DFT results

Q: What does SG4 give for Zn3Zr2Si (Pmm2)?
A: The density of states within about 0.2 eV of the Fermi level is 0.419 states/eV per atom.